Simulation summary

When ordered In₀.₅Al₀.₅Cl₃ (C2) is calculated with OFR2, the CBM effective mass is 0.87 mₑ.

When ordered AlAs₀.₆Sb₀.₄ (R3m) is calculated with r²SCAN+SOC (remark: doubtful), the CBM effective mass is 0.13 mₑ.

We ran EV93 on a sheet of BaSbSe2F (P21/c) (2 layers) and found that its CBM effective mass is 0.30 mₑ.

We ran DFT-LDA on an ultrathin sheet of Al₂Se₅ (C2/m) (4L) and found that its CBM effective mass is 0.22 mₑ.

When BaSrCuAsO (Pm) is calculated with r2SCAN meta-GGA, the CBM effective mass is 0.99 mₑ.

We ran HISS on CaHgBr2 (R-3m) (remark: doubtful) and found that its CBM effective mass is 0.47 mₑ.

We ran HSEsol on CoPTe (Pbca) and found that its CBM effective mass is 1.01 mₑ.

When a sheet of Ag2WSe4 (I-42m) (1 layer) is calculated with HSE06 hybrid DFT, the CBM effective mass is 1.89 mₑ.